DFT results

crystal & system & functional & remark & result \\
\hline
HfAl₂O₅ (amorphous) & reaction Al-O + H2 → Al-H + H-O of one molecule with one Al-O bond, at one 1.8 Å bond picked for a low transition state, with the attacked Al bonded to 4 O, and the leaving O to 3 Al at angles of 120° and 131° to the bond, before the molecule comes & r²SCAN+rVV10 & a learned potential made the glass & Bader charge of the attacked Al 2.50 e; Bader charge of the leaving O -1.67 e \\
amorphous Al2SiO5 & reaction Al-O + H2 → Al-H + H-O of one molecule with one Al-O bond, at one 1.76 Å bond picked as typical, with the attacked Al bonded to 4 O, and the leaving O to 3 Al at angles of 114° and 128° to the bond, at the transition state & r²SCAN+rVV10 & a learned potential made the glass; the attacked bond doesn't fully break; a higher saddle may lie on the way & Bader charge of the attacked Al 2.48 e; Bader charge of the leaving O -1.55 e; Bader charge of the molecule's attacking H -0.68 e; Bader charge of the transferred H 0.61 e \\
amorphous Al3O3N & reaction Al-O + NH3 → Al-NH2 + H-O of one molecule with one Al-O bond, at one 1.78 Å bond picked for a low transition state and for a low product, with the attacked Al bonded to 4 O and 1 N, and the leaving O to 3 Al at angles of 131° and 134° to the bond, in the product & r²SCAN+rVV10 & a learned potential made the glass; other bonds change too; the attacked bond doesn't fully break & Bader charge of the attacked Al 2.50 e; Bader charge of the leaving O -1.54 e; Bader charge of the molecule's N -1.66 e; Bader charge of the transferred H 0.64 e \\
LaAlO₃ (amorphous) & reaction Al-O + NH3 → Al-NH2 + H-O of one molecule with one Al-O bond, at one 1.81 Å bond picked as typical, with the attacked Al bonded to 4 O, and the leaving O to 2 Al and 2 La at angles of 94°, 97° and 158° to the bond, at the transition state & r²SCAN+rVV10 & a learned potential made the glass; other bonds change too; the attacked bond doesn't fully break & Bader charge of the attacked Al 2.47 e; Bader charge of the leaving O -1.51 e; Bader charge of the molecule's N -1.50 e; Bader charge of the transferred H 0.62 e \\
AlN (amorphous) & reaction Al-N + CH3OH → Al-OCH3 + H-N of one molecule with one Al-N bond, at one 1.92 Å bond picked as typical, with the attacked Al bonded to 4 N, and the leaving N to 4 Al at angles of 102°, 106° and 124° to the bond, in the product & r²SCAN+rVV10 & a learned potential made the glass; other bonds change too; the molecule falls apart with no barrier; the attacked bond doesn't fully break & Bader charge of the attacked Al 2.42 e; Bader charge of the leaving N -1.98 e; Bader charge of the molecule's O -1.48 e; Bader charge of the transferred H 0.36 e \\